Computed values

hexagonal LiPbP [P63/mmc, #194] was studied in r2SCAN with spin-orbit coupling, where its E_inv (r2SCAN, negative for inverted bands) equals -0.67 eV.

Within r2SCAN with spin-orbit coupling, rhombohedral Bi2HgTe4 [R-3m, #166] is found to have an E_inv (r2SCAN, negative for inverted bands) of -0.11 eV.

tetragonal ThGeTe [I4/mmm, #139] was studied in r2SCAN with spin-orbit coupling, where its E_inv (r2SCAN, negative for inverted bands) equals -0.23 eV.